DFT results

Crystal & System & Theory & Remark & Sb–N stretching force constant for the 4 nearest N neighbors [eV/Å²] \\
\hline
indium nitride & indium-site antimony, net charge +2 e & PBEsol & the host's gap nearly or wholly closes in this functional & 11.5 \\